Calculated properties

Experimentally, Co (hcp, P63/mmc) has a work function of 5 eV. The (10-11) surface of hcp cobalt metal was studied in DFT (r2SCAN), where its electron work function equals 4.76 eV.
Within DFT (r2SCAN), the (110) surface of Mg1 Pd1 Te1 (space group F-43m, no. 216) is found to have an electron work function of 3.93 eV.
The (103) surface of Lu1 N2 Ti2 (space group Immm, no. 71) was studied in DFT (r2SCAN), where its electron work function equals 3.07 eV.
Within DFT (r2SCAN), the (111) surface of Pt2 Sb1 (space group Pnma, no. 62) is found to have an electron work function of 4.58 eV.
Within rev-vdW-DF2, the (0001) surface of Pt1 Te1 (space group R-3m, no. 166) is found to have an electron work function of 4.80 eV.
Within DFT (r2SCAN), the (0001) surface of Cs1 N5 Y2 Zr2 (space group R-3m, no. 166) is found to have an electron work function of 1.23 eV.
The (10-10) surface of Cd1 Na2 (space group P63/mmc, no. 194) was studied in r2SCAN+rVV10, where its electron work function equals 2.80 eV.
The (105) surface of Ca1 Cu2 Ga2 (space group I4/mmm, no. 139) was studied in DFT (r2SCAN), where its electron work function equals 3.58 eV.